Calculated properties

Pb on the Al site (Pb_Al) in VAlO4 in F-43m (substituted fraction x = 1/8) was studied in r2SCAN meta-GGA, where its mean distance from the doped site to its 4 nearest neighbours equals 2.204 Å and its change in volume per atom equals -6.726 %. Within HSE06 hybrid DFT, melilite-type Nd2Be2SiO7 is found to have a largest spin moment on one atom of 2.826 μB.